DFT results

At the r²SCAN+rVV10 level, Gd6Zn23 (Fm-3m) shows a largest site-resolved magnetic moment of 7.19 μ_B, a spontaneous magnetization of 0.00 T, a Fermi-level spin polarization magnitude of 0.00 % and an E(lowest non-FM order) − E(FM) of -30 meV per magnetic atom. In the lab, GaP (F-43m) shows a surface energy of 0.94 J/m² ((110) face, fracture energy, fracture experiments). According to DFT-r2SCAN, the (311) surface plane of zinc-blende gallium monophosphide (remark: may be polar) has an E_surf of 1.14 J/m2. At the r²SCAN+rVV10 level, Gd2Ni3Si (P63/mmc) shows a cell volume per atom of 15.5 A^3/atom. At the DFT-r2SCAN level, the (20-1) surface of W3Al2GeSi3 (C2) shows a WF of 4.44 eV. According to DFT-PBEsol, Y3SbTe2 (C2/m) has a rigidity modulus of 32 GPa and an elastic modulus of 84 GPa. According to r²SCANh, Mo3Zn3N (Fd-3m) has a total magnetic moment per atom of 0.05 μB per atom. According to DFT-r2SCAN, the (100) surface plane of B20 cobalt monogermanide (P213) has an E_surf of 1.12 J/m2. At the DFT-r2SCAN level, the (100) surface plane of SmNi2Sn2 (P21/m) (spin polarization neglected) shows an E_surf of 1.14 J/m2. At the DFT-r2SCAN level, V6NiGe (Pm-3) shows a largest site-resolved magnetic moment of 0.41 μ_B, a spontaneous magnetization of 0.35 T, a Fermi-level spin polarization magnitude of 24 % and an E(lowest non-FM order) − E(FM) of 9 meV per magnetic atom. According to r²SCAN+rVV10, Cs2MgSnTe4 (I-42m) has a formation energy of -0.95 eV atom⁻¹. According to HSE06+D3, ordered GaSe0.5S0.5 (Pnma) has a calculated electronic band gap of 1.96 eV. At the DFT-r2SCAN level, the (12-32) surface of MoCr7 (R-3m) shows an E_surf of 2.89 J/m2. According to r²SCAN+rVV10, Cu3InTe4 (I-42m) has a cell volume per atom of 27.0 A^3/atom. At the a fit to the RPA's screening (on r²SCAN's bands) level, Ag3Hg2In3Te8 (P-4) shows an inverse screening radius of 1.12 Å⁻¹. At the r²SCAN+rVV10 level, Sc2InN (P63/mmc) (spin polarization neglected) shows a formation energy of -1.38 eV atom⁻¹. According to DFT-r2SCAN, Sc3Sb2Te (I4/mmm) has a formation energy of -1.20 eV atom⁻¹. At the r²SCAN+rVV10 level, Na6BeO4 (P63mc) shows a calculated electronic band gap of 2.68 eV. According to DFT-HSE06, AlSiP3 (Pnma) has a calculated minimum direct band gap of 1.90 eV. At the DD-RSH-CAM level, Ca2Al2O5 (Ima2) shows a calculated electronic band gap of 7.09 eV. According to DFT-HSE06, AgZnGaTe3 (I-42d) has a calculated electronic band gap of 1.30 eV. According to DFT-r2SCAN, RuSi31B16P16 (C2) has a cell volume per atom of 15.2 A^3/atom. At the r²SCAN+rVV10 level, CsTmCdTe3 (Cmcm) (remark: no self-trapped carrier was found) shows a self-trapped hole (STH) binding energy of 0.00 eV. At the evGW0 from r²SCAN level, LaGaTeO6 (P-31c) shows a lowest direct quasiparticle bandgap at the evGW₀ level of 6.41 eV. At the DFT-r2SCAN level, Ba7ZnTa32O88 (P312) shows a cell volume per atom of 13.3 A^3/atom.